First-principles data

When Sc2TeSe (11-20) in P63/mmc (5.8 Å film) is calculated with DFT (PBEsol), the density of states within about 0.4 eV of the Fermi level is 0.688 states/eV per atom. When SmAgPb in P63mc is calculated with PET-OMat-S (machine-learned potential), the energy of formation is -0.45 eV per atom. We ran r2SCAN meta-GGA on neutral V_Cu (site 2 of 2) in AgCu4F8 in C2/m (26-atom cell) and found that its net spin moment of the cell is 6.827 μB and its largest spin moment on one atom is 0.783 μB. We ran DFT-LDA on In3GaP3Sb in Amm2 and found that its energy of formation is -0.19 eV per atom.